Computed values

We ran r2SCAN on HSE06 geometries on scandium incorporated on the hafnium sublattice complexed with tantalum incorporated on the hafnium sublattice (Sc_Hf–Ta_Hf) in o-hafnium oxide in Pca2₁ (charge +1, spin 1/2, about C1 symmetry, nucleus: Ta with 7 O at 1.89 to 2.21 Å, part of the defect, 3.48 Å from the atom with the most spin) (remark: transition-metal guests' couplings missed their lab check; the electron may be partly the host's own; the isotropic part lacks core polarization; in a test radical the isotropic part was over 25% off the all-electron value) and found that its A_dip(¹⁸¹Ta) (A∥ = A_iso + 2A_dip) is 0.12 MHz.